crystal, case, method, remark, result
fluorine-terminated (0001) surface of α-quartz SiO₂ (9.7 F atoms per nm²), "etch step (*O)SiF3 + HF(g) + H2O(g) → *OH + H2O(g) + SiF4(g) (HF breaking the last Si-O back bond, with H2O as the proton's relay; once the site has reacted with 1 HF), A_cell = 1.44 nm²", HSE06-D3(BJ)//r2SCAN+rVV10, one edge is a state of the slab's back; the saddle covers only a later part of the step, "calculated electronic band gap of the thin slab in the transition structure, with surface states included 7.26 eV"
"Si(100)-(2×1), with one F on each dimer atom", "etch step F2(g) → F (on a further Si) + F (on the site's neighbour Si and the site's own Si), with the surface's Si-Si (the named bond) parted (the first reaction of F2 near the Si-Si back bond of (*Ge)(*Si)(*SiF)SiF; Ge in place of one of the site's Si neighbours), 1.18 nm² cell", r2SCAN+rVV10, "its k-points omit Γ, so the gap may be too wide", "calculated band gap of the thin slab before the reaction step, including surface states 1.43 eV; calculated thin-slab band gap including surface states with the products adsorbed 1.39 eV"